| compound | symmetry | system | theory | remark | ⁹¹Zr nuclear quadrupole coupling constant (NQCC) [MHz] |
|---|---|---|---|---|---|
| monoclinic ZrO$_2$ | #14 | manganese replacing zirconium, charge 0, spin 3/2, about C1 symmetry, nucleus: Zr with 7 O at 2.06 to 2.28 Å, 3.3 Å from the atom with the most spin | DD-PBE0 on HSE06 geometries | not checked against measurements | -30.5 |
| HfZrO4 | Pc | Co on Hf's site, polar orthorhombic phase, Hf and Zr in alternate (001) planes, charge -3, spin 1, about C1 symmetry, nucleus: Zr with 7 O at 1.97 to 2.29 Å, 3.15 Å from the atom with the most spin | r2SCAN on HSE06 geometries | not checked against measurements | -39.4 |